Simulation summary

Calculations on thermal ALD W on W(110), pulse sequence WOF4 → CH3CH2I → H2 (doses: 10 Pa for 2 s then 100 Pa for 10 s then 100 Pa for 10 s, with 5 s purges) with a mean-field microkinetic model on optB88-vdW//rev-vdW-DF2 (worse than guessing on published processes) (remark: this model missed its lab check; saturation is unsure, as dense layers rebuild the surface; no growth of W, with solid WC favoured; that may be false, as this functional puts deposition too far uphill) yield a net W growth per cycle at 100 °C of 0.00 atoms/nm².